Calculations on a (110) thin film of AlAs (aluminum arsenide) (approximately 14 Å thick, with Sb on the outermost As sites) with HSE06@PBE yield an electron affinity (EA) of 4.21 eV. Calculations on Sr2Cl2BrI (space group #160) with revPBE+D3 yield a volume of 34.9 A^3/atom. As measured, VC (Fm-3m) has a band gap of 0 eV (NaCl type, a metal, no gap). With revPBE, we obtain for rock-salt VC (space group #225) a theoretical VBM–CBM gap of 0.00 eV. With PBE, we obtain for YSc2Al3N6 (yttrium scandium aluminum nitride) (space group #8) (remark: doubtful: the cell and its end members may not have kept one structure) an enthalpy of mixing ΔH_mix from the C2/m end members YSc5N6 and YAl5N6 of 92.68 meV atom⁻¹.